Task: estimate the DFT (PBEsol) result for a neutral Hf vacancy (next to 1 C and 3 N) in Hf2CN (space group R3m) (28-atom cell) (remark: doubtful: the cell isn't fully relaxed).
Answer: density of states within about 0.4 eV of the Fermi level 0.237 states/eV per atom

Task: estimate the DFT (PBEsol) result for an Ir atom occupying a Cr lattice site in C15 NbCr₂ (space group #227) (1 out of 16).
Answer: density of states within about 0.4 eV of the Fermi level 1.196 states/eV per atom